Calculated properties

1. wurtzite AlN in P63mc, Ca on Al's site next to Zn on Al's site, charge 0, spin 1, about C1 symmetry, nucleus: Al with 4 N at 1.86 to 1.88 Å, 5.32 Å from the atom with the most spin: PBEsol on HSE06 geometries quadrupole coupling eQVzz/h of ²⁷Al -3.53 MHz, net spin on the atom (in its Voronoi cell) 0.001 electrons